[DFT-LDA] RbKMgH4 (I4mm), (100) surface, 4.1 Å film: electron affinity = 0.6 eV